Calculated properties

a (21-31)-oriented Hf2Y surface (P6/mmm, no. 191) was studied in r2SCAN, where its surface energy γ equals 1.7 J m⁻².